Calculated properties

- InAlPSb in R3m, (11-20) surface, 4.2 Å film: r2SCAN+rVV10 surface energy γ 0.45 J m-2
- CdMgZn3O5 in P1: DFT (LDA) (remark: doubtful: it includes the strain energy of another functional's geometry) ΔH_mix relative to CdZn4O5 (I-4) and CdMg4O5 (I-4) -4.041 meV atom⁻¹
- wolframite NiWO4(010) surface, thickness t = 5.6 Å: r2SCAN+rVV10 (remark: not the ground state) electron affinity 5.89 eV
- CuAuF5 in C2/c, substitutional O impurity at the F site (next to 1 Au), 1 of 20 replaced: HSE06+D3(BJ) (remark: doubtful: it includes the strain energy of another functional's geometry) substitution energy E_sub 3.01 eV
- Pd4AuIn in C2/m, (010) surface, 5.9 Å film: MVS E_vac − E_F 4.65 eV
- Sc3Zr(110) surface in P4/mmm, thickness t = 4.5 Å: hybrid DFT (HSE06) calculated bandgap 0.00 eV
- Zr4RuRh in P4/mmm: DFT (r2SCAN) D(E) averaged from about 0.2 eV below to about 0.2 eV above E_F 0.741 states/eV per atom
- LiSnBr3(11-20) surface in R3c, thickness t = 14.4 Å: hybrid DFT (HSE06) ionization potential (IP) 6.85 eV
- ScAg2InO4(10-10) surface in P-3m1, thickness t = 11.2 Å: TM ionization potential (IP) 5.34 eV
- MgPb3Sn2S6 in P3m1: B3LYP calculated largest eigenvalue gap in the neighborhood of the Fermi level 0.841 eV, calculated HOMO-LUMO gap 0.841 eV
- GaS(001) surface in Pnnm, thickness t = 10.9 Å: DFT (LDA) electron affinity 4.38 eV
- Mn2FeSn in F-43m: hybrid DFT (HSE06) calculated bandgap 0.00 eV
- YInIr2O7 in Imma: SevenNet-l3i5 (machine-learned potential) polycrystalline shear modulus in the Voigt-Reuss-Hill approximation 78.39 GPa, E_Hill 206.8 GPa, highest Gamma-point phonon wavenumber of the calculated cell 653.0 1/cm, ΔH_mix relative to Y2Ir2O7 (Fd-3m) and In2Ir2O7 (Fd-3m) 3.977 meV atom⁻¹, ν_VRH 0.319, aggregate compressional wave velocity V_P 5.796 km/s
- Ba2MgGa7 in P-4m2, substitutional La impurity at the Ba site, 25% La-doped: DFT (r2SCAN) (remark: doubtful) D(E) averaged from about 0.4 eV below to about 0.4 eV above E_F 0.288 states/eV per atom
- LuPo(110) surface in Fm-3m, thickness t = 10.9 Å: DFT-PBEsol surface energy γ 0.62 J m-2
- Ca2AgO6I in R3, neutral interstitial I, 30-atom host supercell, chemical potentials taken from the elemental phases: DFT-PBEsol formation energy E_f 2.02 eV